RPBE//r2SCAN+rVV10 run on low-cristobalite SiO2(101) with 4.9 single silanol groups per square nanometre, reaction Ga-O-H* + HfCl4 → Ga-O-HfCl3* + HCl (next cycle's ligand exchange; following O-H* + GaMe3 → O-GaMe2* + CH4 and then O-GaMe2* + H2O → O-GaMe(OH)* + CH4 and then O-GaMe(OH)* + H2O → O-Ga(OH)2* + CH4; the grafted Ga is bonded to one O and one OH of the surface), 1.63 nm² cell (remark: r2SCAN+rVV10 missed its lab check on barriers) finished: energy barrier measured from the adsorbed state = 0.89 eV, transition state energy with respect to the isolated reactants = 0.55 eV, E_b,rev referenced to the adsorbed products = 0.03 eV, effective energy barrier including the desorption step (largest climb from any state to any later state) = 0.89 eV